First-principles data

At the DFT (PBEsol) level, RuTi4(11-20) in #166 (4.4 Å film) shows a WF of 4.23 eV.
According to DFT (r2SCAN), Au3Mn(0001) in #194 (9.4 Å film) (remark: not the ground state) has a maximum local spin moment of 4.531 μB.
According to DFT (r2SCAN), a Ni atom occupying a Ta lattice site in D022 Al3Ta (1 in 9) has a unit-cell edge length a of 3.837 Å, a c of 8.427 Å, a ⟨d⟩ from the doped site to its 12 NNs of 2.766 Å and a per-atom volume change ΔV/V0 of -0.834 %.
At the DFT (PBEsol) level, a Ge atom occupying a Ga lattice site (next to 1 P and 3 Sb) in Ga3PSb2 in #156 (16.7% Ge) shows a unit-cell edge length a of 4.224 Å, a c of 10.12 Å, a ⟨d⟩ from the doped site to its 4 NNs of 2.564 Å and a per-atom volume change ΔV/V0 of 1.561 %.
At the PET-OMat-S (machine-learned potential) level, MgCdZnTe3 in Cm shows an atomic volume of 33.4 Å³ per atom.
According to EAM (force field), AuCuNi2 in #119 has a stiffness matrix element C44 of 61.60 GPa, a Poisson's ratio (Hill) of 0.360, a polycrystalline longitudinal sound velocity of 3.723 km s⁻¹, a shear sound speed (polycrystalline) of 1.742 km s⁻¹ and a θD from the mean sound velocity of 250.9 K.
At the DFT (r2SCAN) level, Co2Ni5Pt2 in #12 shows a mean separation ⟨d⟩ between platinum and its 12 closest neighbors of 2.580 Å.
At the vdW-DF-cx level, BiIn(010) in #59 (16.9 Å film) shows a WF of 4.09 eV.
According to HSE06+D3(BJ), a nanosheet of Hf3Te8V in #166 (2 layers) has a calculated band gap Eg of 0.00 eV.
According to DFT (PBEsol), FeIr2(100) in #12 (4.7 Å film) (remark: not the ground state) has a surface energy σ of 3.20 J m-2.
According to hybrid DFT (HSE06), Mg2PtSiSr(100) in #107 (4.4 Å film) (remark: doubtful: it includes the strain energy of another functional's geometry) has a surface energy σ of 0.94 J m-2.
At the SevenNet-l3i5 (machine-learned potential) level, AuMn2Zr3 in #123 shows an arithmetic mean of the Voigt and Reuss shear moduli of 17.30 GPa, a Hill Young's modulus EH of 49.69 GPa, a stiffness matrix element C11 of 179.2 GPa, a stiffness matrix element C12 of 100.5 GPa, a stiffness matrix element C13 of 110.8 GPa and a stiffness matrix element C33 of 170.4 GPa.